Calculated properties

Crystal  Case  Theory  Remark  Activation energy for migration of the Ta–vacancy pair on Ru sites along [2-1-10] [eV]  Activation energy for migration of the Ta–vacancy pair on Ru sites along [01-10] [eV]
Ta diffusion along the coincidence interface of Ru(0001) with Ti-terminated TiN(111)  matched at 16:13 surface cells, rotated by 13.9°, TiN strained by 0.3% and 0.3%  r²SCAN  this method missed its lab check; an idealized interface  2.59  2.59